When TiBr2Cl (No. 38) is calculated with HSE06+D3, the longest Br bond length in the first coordination shell is 2.596 Å.
When GaSeBr7 (No. 7) (+2% uniaxial deformation along [100]) is calculated with r2SCAN+D3(BJ), the longest Br bond length in the first coordination shell is 2.353 Å.